Computed values

| Compound | Symmetry | Case | Method | Remark | Result |
|---|---|---|---|---|---|
| Pr2B4O8ICl | P1 | - | r²SCAN+rVV10 | - | crystal density 4.47 g/cm³; E_hull (compound itself excluded from the hull) 39 meV per atom |
| Rh3B2 | C2/m | treated as non-magnetic | DFT-r2SCAN | - | formation energy per atom -0.27 eV atom⁻¹ |
| Co3NiAlSi3 | P1 | - | DFT-r2SCAN | - | crystal density 6.62 g/cm³; E_hull (compound itself excluded from the hull) 20 meV per atom; crystal binding energy relative to isolated atoms 5.06 eV atom⁻¹; DOS(E_F) 0.14 per eV per atom |
| CaSi2Sb | P21/m | - | DFT-r2SCAN | - | magnetic moment 0.00 μ_B/atom |
| Mn3CTe | P-4m2 | - | DFT-r2SCAN | - | bulk modulus K 70 GPa |
| Al2Na2K3RbH12 | P-4m2 | - | DFT-r2SCAN | - | magnetic moment 0.00 μ_B/atom |
| Mn3GeC | Pm-3m | - | DFT-r2SCAN | - | formation energy per atom -0.10 eV atom⁻¹ |
| thoreaulite (Ta2SnO6) | - | - | DFT-r2SCAN | - | magnetic moment 0.00 μ_B/atom |
| GaCo2BiO5 | Aem2 | - | r²SCAN+U+rVV10 | - | maximum on-site magnetic moment 2.48 μB; magnetization 0.00 T; energy of the lowest non-ferromagnetic order relative to the ferromagnetic state -85 meV per magnetic atom |
| Sn2Sr5Ge | I4/mcm | - | DFT-r2SCAN | - | crystal density 4.25 g/cm³; E_hull (compound itself excluded from the hull) 78 meV per atom; crystal binding energy relative to isolated atoms 3.09 eV atom⁻¹; DOS(E_F) 0.47 per eV per atom |
| FePdAs | P4/nmm | - | DFT-PBEsol | - | modulus of elasticity in shear 34 GPa; tensile modulus 97 GPa |
| ZnHfN | Pmm2 | - | DFT-r2SCAN | - | magnetic moment 0.00 μ_B/atom |
| Cr2NaOF5 | Pmc21 | - | r²SCAN+U | - | modulus of elasticity in shear 48 GPa; tensile modulus 119 GPa |
| PbNa3Se | R-3m | - | HSE06 with spin-orbit coupling | - | offset of the lowest direct bandgap above the fundamental bandgap (HSE06 hybrid functional with spin–orbit interaction) 0.00 eV; SOC-induced band gap narrowing (HSE06) -0.47 eV; HSE06 band gap without SOC 0.00 eV |
| NbAlInTe5 | P-1 | - | r²SCAN+rVV10 | the magnetic order is undecided | magnetic moment 0.12 μ_B/atom |
| VLiSiO4 | P4122 | - | r²SCAN+U | - | crystal density 3.90 g/cm³; E_hull (compound itself excluded from the hull) 28 meV per atom |